First-principles data

| formula | symmetry | theory | ΔEf [eV per atom] |
|---|---|---|---|
| BaMgO2 | P3121, trigonal | r2SCAN+rVV10 | -2.9 |